Calculated properties

harmonic transition-state theory on rev-vdW-DF2 predicts that the reaction Si2H6* → 2 SiH3* on Rh(111) precovered with 2.5 Me-amd per nm² (1.57 nm² cell, Me-amd: N,N'-dimethylacetamidinate) (remark: this method missed its lab check on clean surfaces' barriers; it may split as it lands; the path may rise further; only an estimate, as no saddle converged; further bonds break past the saddle) has a log10(kf/s⁻¹) at 200 °C of 11.3, a log10(kf/s⁻¹) at 300 °C of 11.3 and a log10(kf/s⁻¹) at 400 °C of 11.4.

harmonic transition-state theory on r2SCAN+rVV10//rev-vdW-DF2 gives the reaction Ir(C2H4)2(Cp)* → Ir(cyclo[CCHCHCHCH])(C2H4)2* + H* on Ir(211) precovered with 7.7 NH per nm² (1.82 nm² cell) (remark: the same calculation in rev-vdW-DF2 missed its lab check on clean surfaces' barriers; an adsorbate's ring lies on the surface, and has nearly left its metal; may be too fast, as any rise to the separated fragments isn't counted) a log10(kf/s⁻¹) at 200 °C of 3.5, a log10(kf/s⁻¹) at 300 °C of 5.5 and a log10(kf/s⁻¹) at 400 °C of 7.0.